{"compound": "silicon (Si)", "system": "Rh substitutional (Rh(Si)), charge 0, spin 1/2, about C3v symmetry, nucleus: Si with 4 Si at 2.35 to 2.36 Å, 5.88 Å from the atom with the most spin, mean of 3 alike", "method": "DD-PBE0 on HSE06 geometries", "remark": "sensitive to the k-mesh; the isotropic part lacks core polarization", "isotropic HFCC of ²⁹Si [MHz]": -7.13, "axial component b of the ²⁹Si hyperfine tensor (A∥ = a + 2b) [MHz]": -1.36}
{"compound": "substitutional Si on the Rh site at the Σ3 (111)[1-10] symmetric tilt grain boundary of CsCl-type RhAl", "system": "segregation site: most open Rh, boundary area per solute atom = 0.61 nm²", "method": "r2SCAN", "remark": "not checked against measurements; the solute relaxes over 1 Å off that site", "energy of the segregated solute minus that of the solute on a substitutional site in bulk RhAl [eV]": -0.91}
{"compound": "amorphous MoO3 with 4.1 OH per nm² (a model of molybdenum's native oxide)", "system": "reaction O-H* + MoCl5 → O-MoCl4* + HCl at a full inhibitor layer of 3-hexyne (bound by hexyne + H* → C6H11*; 2.7 per nm²), less one molecule per cell,, 1.46 nm² cell, gas at 10 Pa", "method": "transition-state theory on HSE06-D3(BJ)//r²SCAN+rVV10", "remark": "not checked against measurements; from a constrained structure, not a true saddle; one patch of a glass that a learned potential made; the constraint may raise the top; the products lie above the transition state; with estimated vibrations", "log10(r_net / s⁻¹) per site at 250 °C, competing reactions neglected": -1.9, "log10(r_net / s⁻¹) per site at 400 °C, competing reactions neglected": -1.6, "log10(r_net / s⁻¹) per site at 550 °C, competing reactions neglected": -1.3}
{"compound": "additional aluminum atom in the amorphous Ta36Si14N50 matrix", "system": "geometry-optimized from the largest cavities, site average", "method": "PBEsol on r²SCAN geometries", "remark": "the same calculation in r2SCAN missed its lab check; a learned potential made the glass; the glass settled further at some sites; single hops understate the barrier to diffusion", "Em of the easiest single hop [eV]": 1.37, "E_sol(TS) of the lowest-barrier hop, ref. bulk Al [eV]": 0.59}
{"compound": "a-In–Ga–Zn–O with cation ratio In:Ga:Zn = 1:3:2", "system": "Ga atom (bonded to 4 O; 3.32 Å from the defect) at an O vacancy holding two H (charge +2; as one H on metal and a hydroxyl; the missing O was bonded to 2 Ga and 1 Zn; nearest metals Ga at 1.9 Å, Ga at 2.0 Å, Zn at 2.9 Å, Ga at 3.3 Å and Ga at 3.3 Å)", "method": "LAK on r²SCAN geometries", "remark": "such values missed their lab check; a learned potential made the glass", "nuclear quadrupole coupling constant C_Q of ⁷¹Ga [MHz]": 21.8}
{"compound": "PtYP", "space_group": "P-6m2", "system": "relaxed using the r2SCAN functional", "method": "PBEsol + Boltzmann transport with a constant mean free path", "remark": "not checked against measurements", "transverse orbital magnetoresistance Δρ/ρ at Bλ = 100 T nm (averaged over three axes) [%]": 0.24, "transverse orbital magnetoresistance Δρ/ρ at Bλ = 1000 T nm (averaged over three axes) [%]": 12, "relative resistivity change from orbital motion in a longitudinal magnetic field, averaged over three axes at Bℓ = 100 T nm [%]": 0.037, "relative resistivity change from orbital motion in a longitudinal magnetic field, averaged over three axes at Bℓ = 1000 T nm [%]": 2.2}
{"compound": "anion-substituted rock-salt Al0.83Sc0.17N with O on 12.5% of the anion sublattice and compensating vacancies on 4.17% of the cation sublattice", "system": "relaxed lattice parameters and positions (zero stress), one Al38Sc8N42O6 SQS, no configurational averaging", "method": "r²SCAN+rVV10", "average effective coordination number of O": 4.7, "average length of bonds to O [angstrom]": 2.029}
{"compound": "clean Si(001)-2x1", "system": "reaction Si2H6(g) → Si2H5* + H* (dissociative adsorption; Si2H5 goes to the Si atom and H to the As atom) at the two atoms of one dimer (bare Si and bare As), 2.36 nm² slab cell", "method": "r²SCAN+rVV10", "remark": "this method missed its lab check on barriers; a lower path may exist", "activation barrier from the adsorbed state [eV]": 1.13, "transition state energy with respect to the isolated reactants [eV]": 0.48, "maximum uphill energy along the reaction pathway, from any state to any later one [eV]": 1.13}
{"compound": "polar orthorhombic ZrO2 with Ge substituting for 6.25% of the cations", "system": "Zr30Ge2O64 SQS (one configuration), (111) film strained biaxially by -2%, collective polarization reversal, o-t-o path", "method": "PBEsol", "remark": "not checked against measurements", "polarization reversal barrier [meV per formula unit]": 4.9, "relative energy of the reversed state (initial state = 0, dopants not redistributed) [meV per formula unit]": -3.3, "½ΔP on switching, c-axis component [μC cm⁻²]": 47.2}
{"compound": "hexagonal lanthanum(III) oxide", "system": "Mn dopant on a La site (Mn(La)), spin-polarized, total moment 2 μB at charge state +2 and 3 μB at charge state +1", "method": "r2SCAN", "remark": "one charge is never the lowest (negative U); such energies were too low in their lab check", "vertical photoluminescence energy for electron capture at charge +2 [eV]": 1.59, "vertical photoionisation energy for electron release from charge state +1 [eV]": 4.18}
{"compound": "gas-phase HCl activation by Rh(CH2CHCH2)(CO) through oxidative addition to yield RhH(CH2CHCH2)Cl(CO)", "method": "r²SCAN-D4//ωB97X-D3(BJ)", "remark": "the same calculation in ωB97M-V missed its lab check on transition metals' reaction enthalpies", "ΔHr(T = 298 K) [kJ/mol]": -119.9}
{"compound": "4H-silicon carbide", "system": "complex formed by a Si-site vacancy and the F interstitial (V(Si)–F(i)), 4H polytype, charge 0, spin 3/2, on the hexagonal site of Si, about Cs symmetry, nucleus: Si with 4 C at 1.84 to 1.89 Å, 1.84 Å from the atom with the most spin, mean of 5 alike", "method": "DD-PBE0 on HSE06 geometries", "remark": "a state with opposed spins is lower; not HSE06's ground state", "spin density integrated over the atom's Voronoi cell [electrons]": 0.011}
{"compound": "SiCl4(ads) → SiCl3(ads) + Cl(ads) on Si-terminated Mo3Si(110)", "method": "rev-vdW-DF2", "remark": "not checked against measurements", "reaction energy with each species adsorbed separately [eV]": -1.21}
{"compound": "clean GaSb(110)", "system": "reaction Bi (adatom) + Sb (top layer) → Bi (top layer) + Sb (adatom) (an adatom's exchange into the top layer), 1.58 nm² cell", "method": "transition-state theory on rev-vdW-DF2//r²SCAN+rVV10", "remark": "not checked against measurements", "decadic logarithm of the kinetic constant for passing over the barrier, k in s⁻¹, at 400 °C": 6.4, "decadic logarithm of the kinetic constant for passing over the barrier, k in s⁻¹, at 550 °C": 7.5, "decadic logarithm of the kinetic constant for passing over the barrier, k in s⁻¹, at 700 °C": 8.3}
{"compound": "single Sb atom adsorbed on a suspended 2H-MoSe2 monolayer", "method": "r²SCAN+rVV10", "remark": "not checked against measurements", "formation energy in the neutral charge state (μ_Sb from bulk Sb) [eV]": 2.51}
{"compound": "monoclinic gallia", "system": "Cu dopant on a Ga site (Cu(Ga)), charge -1, spin 1/2, on the Ga site with 6 O at a mean 2.00 Å, about C1 symmetry, nucleus: O with 2 Ga at 1.80 to 1.89 Å and 1 Cu at 2.05 Å, 2.05 Å from the atom with the most spin", "method": "DD-PBE0 on HSE06 geometries", "¹⁷O isotropic hyperfine coupling constant [MHz]": -17.7, "¹⁷O dipolar hyperfine coupling T (A∥ = a_iso + 2T) [MHz]": -5.93, "spin density integrated over the atom's Voronoi cell [electrons]": 0.028}
{"compound": "O-vacancy defect near the interface of an amorphous SiO2 film on amorphous InGaZnO4 (model #2)", "system": "1.2 Å into the amorphous InGaZnO4 from interface 1, total charge 0, reaction: the O vacancy + H2 → 2 H on its cations", "method": "HISS", "remark": "one path at one site in one model; an end point may not be fully relaxed; the products have a lower arrangement; not checked against measurements", "backward barrier [eV]": 1.22, "reaction energy, ΔE [eV]": -0.01}
{"compound": "InGaZnO4 in the amorphous state", "system": "O atom (bonded to 1 Ga and 2 Zn; 2.76 Å from the defect) at interstitial H (charge +1; as a hydroxyl; nearest metals In at 2.6 Å, In at 2.7 Å, Ga at 3.0 Å, Ga at 3.0 Å and Zn at 3.4 Å)", "method": "HSE06 on r²SCAN geometries", "remark": "such values missed their lab check; a learned potential made the glass", "C_Q (e²qQ/h) of ¹⁷O [MHz]": 6.13}
{"compound": "Au4/Rh(111)", "system": "lowest-energy isomer identified, without surface reaction", "method": "r²SCAN+rVV10", "remark": "this method missed its lab check; a larger cell may hold a lower, longer shape; the slab's magnetism may be an artefact", "binding energy per atom relative to isolated adatoms (positive = bound) [eV]": 0.21, "adatom detachment energy (one atom, final state an isolated adatom) [eV]": 0.30, "formation energy per atom with respect to bulk metal [eV]": 0.14, "average binding energy per atom of the supported cluster, free-atom reference (positive = bound) [eV]": 3.67, "reaction energy for dissociation into adsorbed fragments of 2 and 2 atoms [eV]": 0.46}
{"compound": "S segregated to the Σ11 (113)[1-10] symmetric tilt GB in face-centred cubic Ir", "system": "dopant on Ir site, 2.72 dopant atoms/nm²", "method": "PBEsol + Landauer transport", "remark": "the same calculation in r2SCAN missed its lab check on pure metals' clean boundaries; may not be converged", "impurity-induced excess boundary resistance (resistance × area) [fΩ m²]": 0.149, "areal resistance [fΩ m²]": 0.427, "R̄ [%]": 46.7, "ballistic Landauer conductance per unit area [×10¹⁵ S/m²]": 1.093}
{"compound": "pristine Mo(110)", "system": "C atom (bonded to H and 2 C, and to Mo of the surface; one of 2 alike) of intact adsorbed HfCp2Me2, θ = 0.89 nm⁻²", "method": "PBEsol ΔSCF on r²SCAN+rVV10 geometries", "remark": "its lab check passed, but had no case like this; partly dissociated, with a bond stretched by over 18%; at best metastable, as a reacted form is lower", "C 1s BE (vs. EF, one-point calibration to experiment) [eV]": 284.16}
{"compound": "single Li adatom on a free-standing pristine 1H-MoSe2 monolayer", "method": "r²SCAN+rVV10", "remark": "not checked against measurements", "permeation barrier across the sheet, referenced to the landing site [eV]": 2.74}
{"compound": "O adatom on acetylacetonate-covered Ru(0001) (2.5 ligands nm⁻²)", "system": "1.59 nm² cell, acac: acetylacetonate", "method": "r²SCAN+rVV10//rev-vdW-DF2", "remark": "the same calculation in rev-vdW-DF2 missed its lab check on clean surfaces; the clean surface's cell may differ in width", "adsorption energy penalty vs. the clean surface (positive = weaker binding) [eV]": 0.18}
{"compound": "gaseous Si(SiH3)F2", "system": "name: difluoro(silyl)silicon", "method": "r²SCAN-D4//ωB97X-D3(BJ)", "remark": "not checked against measurements", "first vertical ionization energy [eV]": 8.63, "vertical first electron affinity [eV]": 1.13, "electron affinity (adiabatic) [eV]": 1.79, "first VDE of the corresponding monoanion [eV]": 2.27}